[DFT-HSE06] Ca₂LaAlN [P4/mmm]: E_f = -0.64 eV atom⁻¹
[optB88-vdW] Ca₂CuO₃ [Immm], (100) plane strained biaxially by -1%: electronic density of states near the Fermi level (within about 0.2 eV) = 0.118 states/eV per atom
[DFT-PBEsol] Ba₃P₂O₂S₆ [P-3m1]: conduction-band effective mass = 0.49 mₑ
[DFT-r2SCAN] Zn₂Hg₂SSe₂Te [Pmm2]: density ρ = 6.681 g cm⁻³, average nearest-neighbour interatomic distance = 2.500 Å, a-axis length = 4.191 Å, cell parameter along the b axis = 8.382 Å, lattice constant c = 6.011 Å, mean Hg–neighbor distance (4 nearest neighbors) = 2.677 Å
[DFT-PBEsol] Y₂O₂S [C2/c], in the unit cell of Bi₂O₂S: lowest optical phonon frequency at Γ (imaginary shown as negative) = -44.17 1/cm, one-third of the trace of the high-frequency dielectric tensor = 5.576, orientationally averaged refractive index in the long-wavelength limit = 2.361 [experiment: unstrained Y2O2S (P-3m1): refractive index = 2.16]
[DFT-HSE06] RbAgPbF₆ [P312]: C33 = 17.36 GPa, C44 = 8.76 GPa, Poisson's ratio (Voigt–Reuss–Hill average) = 0.333, polycrystalline longitudinal elastic wave velocity vl = 2.522 km/s, isotropic aggregate VS = 1.262 km/s, Debye temperature (elastic) = 152.2 K
[DFT-PBEsol] Ru₂Ti₂CN [Pm] (remark: doubtful: it relaxed to a cell whose proportions differ from the given one's by over 8%): bulk modulus K = 258 GPa
[DFT-PBEsol] Mn₂OsSi [Pmmm], (100) plane strained biaxially by +1.2% (remark: doubtful; without LO-TO splitting): highest optical phonon frequency at Γ = 361 1/cm
[DFT-r2SCAN] Na₄Be₄As₃P [I4mm]: calculated E_gap = 1.81 eV
[PET-MAD-S 1.6 (machine-learned potential)] K₂HSI [P2₁/m]: bulk modulus K = 14 GPa
[DFT-r2SCAN] Ca₂Rh₃Sb [R-3m], in the unit cell of Ca₂Rh₃As: e-ph resistivity at 300 K (I ∥ ab) = 35.85 μΩ·cm, ρph(300 K) along c = 20.10 μΩ·cm, λe-ph = 0.429, 300 K electron mean free path = 6.778 nm
[PET-OMat-S (machine-learned potential)] Au₄Ga₃ [I4/mmm]: mean atomic volume = 18.0 Å³ per atom
[DFT-PBEsol] fcc Ag, +1.5% (110) biaxial strain, out-of-plane dimension fixed: λe-ph = 0.138, 300 K electron mean free path = 47.49 nm [experiment: unstrained Ag (Fm-3m): electron–phonon coupling constant = 0.11 (tunnelling)]
[r2SCAN+SOC] InGa₂ [R-3m]: E_f = 0.09 eV atom⁻¹
[PET-MAD-S 1.6 (machine-learned potential)] CsSn4Bi3 [P4/mmm] (remark: doubtful: it relaxed to a cell whose proportions differ from the given one's by over 8%): mean atomic volume = 38.7 Å³ per atom
[HSE06+D3] YSeI [Pmmn], -3% biaxial strain in the (001) plane: longest I–neighbour distance in the first coordination sphere = 3.011 Å, (001) out-of-plane strain = 4.174 %
[SG4] Cu₂CdSnS₂Te₂ [Fmm2], pressurized to 2 GPa: calculated E_gap = 0.00 eV
[DFT-HSE06] ZnHfO₃ [R3c]: lowest optical phonon frequency at Γ (imaginary shown as negative) = 77.85 1/cm
[PET-OMat-S (machine-learned potential)] InGeGaTe₃ [I4mm], (100) plane strained biaxially by -1% (remark: without LO-TO splitting): highest optical phonon frequency at Γ = 145 1/cm
[HLE16] LiCaBi [P6₃mc]: one-third of the trace of the high-frequency dielectric tensor = 6.899, orientationally averaged refractive index in the long-wavelength limit = 2.627
[DFT-PBEsol] rutile SnO2 [P42/mnm], -0.75% biaxial strain in the (100) plane (remark: without LO-TO splitting): highest optical phonon frequency at Γ = 738 1/cm [experiment: unstrained SnO2 (rutile, P42/mnm): highest zone-centre phonon = 777 cm⁻¹ (single crystal, B2g mode)]
[DFT-r2SCAN] Y₄PdZn [P4/mmm]: lowest optical phonon frequency at Γ (imaginary shown as negative) = 58.03 1/cm
[r2SCAN+SOC] AuZn₅ [P-62m]: electronic density of states near the Fermi level (within about 0.2 eV) = 0.160 states/eV per atom
[HSE06+D3] ICl3 [P-1]: lowest optical phonon frequency at Γ (imaginary shown as negative) = 38.60 1/cm